First-principles data

| crystal | symmetry | case | method | remark | result | experiment |
|---|---|---|---|---|---|---|
| ZrSn3S8 | #10 | 2D sheet, 1L nanosheet | r²SCAN+D3(BJ) | - | cleavage energy 0.3 J/m² | - |
| Bi2Sb4Se6Te3 | #12 | 2D sheet, 1L nanosheet | r²SCAN+D3(BJ) | - | ionization potential 5.7 eV | - |
| Cs4PdNiSb4 | C2/m | - | SevenNet-0 (machine-learned potential) | - | volume 38 Å³ per atom | - |
| TaNb4N5 | #187 | W(Ta) defect, 1 in every 4 substituted | r2SCAN | - | density of states within about 0.4 eV of the Fermi level 0.074 states/eV per atom | - |
| CdZn2S2Se (100) surface | #44 | 8.0 Å thick | HSE06@PBE | - | ionization potential 6.6 eV | - |
| SrPd2Ge2 (100) surface | #139 | 6.5 Å thick | WC | - | work function 3.4 eV | - |
| niobium monosulfide | #164 | C(i)^{0} defect, 36-atom supercell | r2SCAN | - | largest shift of a host atom 0.750 Å | - |
| MoPb2 (0001) surface | #180 | 12.6 Å thick | LDA | doubtful: the cell's symmetry or starting geometry may have kept it from a lower structure | work function 4.4 eV | - |
| Ge3C (11-20) surface | #156 | 7.3 Å thick | optB88-vdW | - | electron affinity 4.5 eV | - |
| Hf3Se4Te2 | P-3m1 | S substituting for Te, 1 in 8 | LDA | doubtful: it includes the strain energy of another functional's geometry | substitution energy -1.5 eV | - |
| MnFe2Co | P4mm | (110) surface, 8.0 Å film | PBE | - | surface energy 2.6 J/m² | - |
| NbMoSe3Te | #156 | - | r²SCAN+rVV10 | - | density of states within about 0.4 eV of the Fermi level 0.443 states/eV per atom | - |
| Sn2SiGe3 | #156 | - | PET-OMat-S (machine-learned potential) | without LO-TO splitting | highest zone-center phonon frequency 358 cm⁻¹ | - |
| L12 FeNi3 | - | - | PBE | - | density of states within about 0.4 eV of the Fermi level 0.784 states/eV per atom; spin polarisation near the Fermi level -58.82 %; largest spin moment on one atom 2.918 μB | ordered moment = 2.97 μB (Cu3Au type (L1_2), for Fe, 298 K, neutron diffraction and magnetization) |
| AlIn2Ga2P5 | #119 | - | r2SCAN | - | calculated widest gap near the Fermi level 1.461 eV; calculated gap between filled and empty levels 1.461 eV | - |
| Sn4Ge3Si5 | Cm | neutral Ge vacancy (next to 3 Si and 1 Sn), 36-atom cell | PBE0 | doubtful | net spin moment of the cell 0.003 μB | - |